Computed values

At the MACE-MPA-0 (machine-learned potential) level, HfMoCo$_{2}$Si$_{2}$ in Pmn2$_{1}$, #31 (remark: without LO-TO splitting) shows an ω$_{max}$(Γ) of 394 1/cm.

At the PBE+U level, CdMn$_{2}$P$_{2}$O$_{10}$ in Fddd, #70 shows a unit-cell parameter a of 7.262 Å, a unit-cell parameter b of 11.44 Å and a c lattice constant of 16.42 Å.

At the DFT (PBE) level, MoMn$_{3}$Cu$_{2}$C in Fd$\bar{3}$m, #227 shows a magnetic moment per atom of 0.93 μ_B/atom.

According to DFT (PBE), HfTi$_{2}$VO$_{8}$ in Cm, #8 has a magnetic moment per atom of 0.08 μ_B/atom.

At the revTPSS level, TaNi$_{3}$Cu$_{3}$Ga in Pmmm, #47 (remark: doubtful: it includes the strain energy of another functional's geometry) shows a ΔE$_{f}$ of -0.08 eV atom⁻¹.

According to DFT (PBEsol), a free-standing 2D crystal of WSeTe (under an in-plane biaxial strain of +2.4%) has an ionization potential (IP) of 4.93 eV.

At the DFT (PBEsol) level, HfFeGe in P$\bar{6}$2m, #189 shows a volume of 14.7 A^3/atom.

At the DFT (PBEsol) level, LiMnOS in R3m, #160 (under 8 GPa) shows a magnetic moment per atom of 0.52 μ_B/atom.

According to rev-vdW-DF2, ZrWTe$_{4}$ in P2/m, #10 has a unit-cell parameter a of 6.433 Å, a unit-cell parameter b of 3.724 Å, a c lattice constant of 6.761 Å, a calculated density of 8.053 g/cc, an avg. NN distance r$_{NN}$ of 2.794 Å and a lattice angle β of the conventional cell of 90.33 degrees.

At the DFT (PBE) level, MgPtAs$_{2}$ in R3m, #160 shows a calculated density of 6.231 g/cc, an avg. NN distance r$_{NN}$ of 2.450 Å, a unit-cell parameter a of 4.197 Å, a c lattice constant of 19.35 Å and a mean bond length between the Pt site and its 4 nearest neighbours of 2.447 Å.

At the vdW-DF-cx level, TaMo3S7Te in Cm shows a ΔE$_{f}$ of -1.06 eV atom⁻¹.

According to PET-OMat-S (machine-learned potential), Mg$_{4}$CdSnO$_{6}$ in P$\bar{3}$m1, #164 has a bulk modulus K of 130 GPa.

At the rev-vdW-DF2 level, TiSnS$_{4}$ in P$\bar{3}$m1, #164 shows a calculated E$_{g}$^dir of 0.540 eV.

At the DFT (PBE) level, Mn4O3S3 in R32 (-1.5% biaxial strain in the (0001) plane) shows a unit-cell parameter a of 5.413 Å, a c lattice constant of 15.30 Å, a calculated density of 4.668 g/cc, an avg. NN distance r$_{NN}$ of 2.100 Å, a minimum distance from Mn to its nearest neighbors of 2.032 Å and a longest Mn bond length in the first coordination shell of 2.222 Å.

At the PET-MAD-S 1.6+D3(BJ) (machine-learned potential) level, Ga4TeSe2S in P3m1 shows a volume of 24.9 A^3/atom.

According to DFT (PBE), Pb2LaBiO6 in P4/mmm has a ΔE$_{f}$ of -1.34 eV atom⁻¹.